{"formula": "NbZn", "sg": "P21/m, #11", "xc": "optB88-vdW", "remark": "doubtful", "mean Fermi velocity ⟨vF⟩ [10⁵ m/s]": 3.203}